{"compound": "RhPdIn2", "space_group": "P4/mmm", "method": "Meep, on r2SCAN+rVV10", "dense L/S contrast of the mask [%]": 96.7, "best focus (BF) difference between two pitches on the photomask [nm]": 5.8}
{"compound": "potassium cuprate(III)", "space_group": "Pmmm, orthorhombic", "system": "temperature: 300", "method": "Boltzmann equation in r2SCAN+U", "orientation-averaged phonon thermal conductivity at T = 300 K from r²SCAN+U Boltzmann transport calculations [W m⁻¹ K⁻¹]": 13.14, "r2SCAN+U phonon thermal conductivity at 300 K in the direction of poorest heat conduction [W m⁻¹ K⁻¹]": 3.61, "ratio of the largest to the smallest principal lattice thermal conductivity at 300 K in r2SCAN with a Hubbard U correction": 8.5, "average frequency-normalised phonon broadening at 300 K at the r2SCAN+U level [%]": 2.2, "off-diagonal share of the phonon thermal conductivity at 300 K in an r2SCAN+U BTE calculation [%]": 1.89}
{"compound": "CdSb₂I₂", "space_group": "R-3m, rhombohedral", "method": "hybrid DFT (HSE06)", "computed energy gap [eV]": 1.23}
{"compound": "Zn3Ga4P6", "space_group": "C222", "method": "hybrid DFT (HSE06)", "computed direct gap Eg^dir [eV]": 0.69, "computed band gap including spin-orbit coupling [eV]": 0.67, "mass density [g/cm³]": 4.29, "energy above the convex hull of competing phases [meV atom⁻¹]": 94}
{"compound": "Sc2TeSe", "space_group": "R3m", "method": "DFT (r2SCAN)", "computed energy gap [eV]": 0.00}
{"compound": "CsInSb4", "space_group": "C2", "method": "r2SCAN+rVV10", "incompressibility [GPa]": 16}
{"compound": "Sc₃TiPt₄", "space_group": "Im-3m, cubic", "method": "DFT-PBEsol", "enthalpy of formation [eV per atom]": -1.08}
{"compound": "MgHfAlB₆", "space_group": "P6mm, hexagonal", "method": "DFT (r2SCAN)", "mass density [g/cm³]": 5.85, "energy above the convex hull of competing phases [meV atom⁻¹]": 57, "cohesion energy [eV per atom]": 5.85, "density of states at the Fermi level [per eV per atom]": 0.07}
{"compound": "HfNb₂S₉", "space_group": "P2₁/m, monoclinic", "system": "no spin", "method": "vdW-DF-cx", "enthalpy of formation [eV per atom]": -1.02}
{"compound": "Sr₇LaPt₂(010) surface", "space_group": "C2, monoclinic", "method": "learned potential, on a structure that it relaxed and DFT didn't", "ΔE_H* (MLFF energy and relaxation, not DFT-relaxed) [eV]": -0.65, "ΔE_O* (MLFF energy and relaxation, not DFT-relaxed) [eV]": -2.90, "OH adsorption energy from a machine learning potential (structure relaxed with that potential, not DFT) [eV]": -2.41}
{"compound": "tristrontium uranate", "space_group": "P2₁/c, monoclinic", "system": "temperature: 600", "method": "Boltzmann equation in PET-OMat, on a structure that the potential relaxed and DFT didn't", "mean ratio of phonon linewidth to phonon frequency at 600 K from the Boltzmann equation with MLIP force constants [%]": 15.00}
{"compound": "K2Te2", "space_group": "Pbam", "method": "r2SCAN+rVV10", "enthalpy of formation [eV per atom]": -1.01}